Sb4SeS2(0001) [R-3m, No. 166] was studied in optB88-vdW, where its surface energy equals 0.23 J/m².

LiPdIn2(110) [Fm-3m, No. 225] was studied in RPBE, where its adsorption energy of S by RPBE equals -1.37 eV.

ordered In0.75Ga0.25Te [I-42m, No. 121] was studied in r2SCAN+rVV10, where its magnetic moment equals 0.00 μB per atom.

Within r²SCAN, CaPdF4 [I4/mcm, No. 140] is found to have a largest atomic moment of 1.41 μB and a magnetisation of 0.29 T.

A dilute Te impurity in Nb2V2C3 [C2/m, No. 12] was studied in r²SCAN, where its heat of solution of Te equals 5.50 eV, its heat of solution of Te at saturation equals 6.44 eV and its change of volume by one atom of Te equals 7.3 Å³.

Within r2SCAN+rVV10, SiTeS [C2/m, No. 12] is found to have a formation energy of -0.38 eV per atom.

Within r²SCAN, SrAg4In8(101) [I4/mmm, No. 139] is found to have a surface energy of 0.54 J/m².

TbBiTe3 [R3m] was studied in HSE06 (remark: 4f levels left out), where its calculated least direct gap equals 1.47 eV.

The (011) surface of Ni7PtSi8 [P-1] (no spin) was studied in r²SCAN, where its surface energy equals 1.81 J/m².

Ag16Hg8Ge7WS32 [P1, No. 1] was studied in r²SCAN, where its density equals 5.63 g/cm³, its energy above competing phases equals 34 meV/atom and its cohesive energy equals 3.09 eV/atom.

Cs4MgCl6 [R-3c, No. 167] was studied in TDDFT on the F centre (PBE0, in an embedded cluster), where its mean energy of the F centre's absorption band by TDDFT equals 2.14 eV, its photon energy of the lowest part of the F centre's band by TDDFT equals 1.89 eV and its splitting of the F centre's band by TDDFT equals 0.54 eV.

Y5BiTe5 [Cm] was studied in r2SCAN+rVV10, where its magnetic moment equals 0.00 μB per atom.

NdZn3V4O12 [Im-3, No. 204] was studied in r²SCAN (remark: 4f levels left out), where its calculated band gap equals 0.00 eV.

CdBe2Te3 [Cc, No. 9] was studied in r2SCAN+rVV10, where its shear modulus equals 29 GPa and its Young's modulus equals 73 GPa.

NiPtO2 [R-3m] was studied in r²SCAN, where its volume equals 10.6 Å³ per atom.

Sc3Si [P42/n, No. 86] was studied in r²SCAN (remark: the magnetic order is undecided), where its magnetic moment equals 0.31 μB per atom.

CuAuS [Cmcm, No. 63] was studied in HSE06, where its calculated least direct gap equals 1.75 eV and its calculated band gap with spin-orbit coupling equals 1.55 eV.

Within r2SCAN+rVV10, Ni4Be3Ge [P4/mmm, No. 123] is found to have a shear modulus of 98 GPa and a Young's modulus of 253 GPa.

Within r2SCAN+rVV10, In2BiS [I41/amd, No. 141] is found to have a magnetic moment of 0.00 μB per atom.

InGeTe3(10-12) [P-31m, No. 162] was studied in r²SCAN, where its surface energy equals 0.15 J/m².

Within r2SCAN+rVV10, BiScSe3 [Pnma, No. 62] is found to have a magnetic moment of 0.00 μB per atom.

Within r2SCAN+rVV10, VS5 [C2/c, No. 15] is found to have a volume of 19.9 Å³ per atom.

Within r²SCAN, L10 CuAu(201) [P4/mmm, No. 123] is found to have a work function of 4.83 eV.

Within r2SCAN+rVV10, Sr3GeS4 [Pmn21, No. 31] is found to have a volume of 26.3 Å³ per atom.

Within r²SCAN, Ta3Mo(112) [Immm, No. 71] is found to have a work function of 4.77 eV.

Within r²SCAN, Ti5GaSb2(321) [I4/mcm, No. 140] is found to have a work function of 4.11 eV.

Rh5Sn3 [Pbam, No. 55] was studied in r2SCAN, harmonic, where its lowest optical phonon at Γ (negative if imaginary) by r2SCAN equals 48 cm⁻¹, its highest phonon at Γ without the LO shift by r2SCAN equals 245 cm⁻¹, its lowest phonon among the waves that double the cell (negative if imaginary) by r2SCAN equals 22 cm⁻¹, its most imaginary phonon (negative, or 0 if there is none) by r2SCAN equals 0 cm⁻¹, its top of the phonon spectrum by r2SCAN equals 245 cm⁻¹ and its mean phonon frequency by r2SCAN equals 141 cm⁻¹.

Ba3MoN4 [Pbca] (face: (1 0 2)) was studied in a learned potential, on slabs that it relaxed and DFT didn't, where its mean surface energy of the equilibrium shape, from slabs that a learned potential relaxed and DFT didn't equals 0.77 J/m², its share of the equilibrium shape on its main form of face, from slabs that a learned potential relaxed and DFT didn't equals 47 %, its flatness of the equilibrium shape, from slabs that a learned potential relaxed and DFT didn't equals 1.188, its elongation of the equilibrium shape, from slabs that a learned potential relaxed and DFT didn't equals 1.16, its sphericity of the equilibrium shape, from slabs that a learned potential relaxed and DFT didn't equals 0.88 and its share of the equilibrium shape on {102}, from slabs that a learned potential relaxed and DFT didn't equals 9 %.

Within the study of a defect (r2SCAN+rVV10, against HSE06's band edges), Cd on In's site in InGa2As3 [Cc] is found to have a defect's formation energy in mid-gap, under the growth that favours it of 0.22 eV and a defect's formation energy in mid-gap on its cheapest site, under the growth that favours it of 0.22 eV.

Within r2SCAN+rVV10, Tl2O3 (dithallium trioxide) [Ia-3, No. 206] is found to have a shear modulus of 34 GPa and a Young's modulus of 94 GPa.

Within r²SCAN, the (01-15) surface of AgSbTe2 [R-3m] is found to have a surface energy of 0.21 J/m².

In10Si2O19 [Cmc21, No. 36] was studied in HSE06, where its magnetic moment equals 0.00 μB per atom.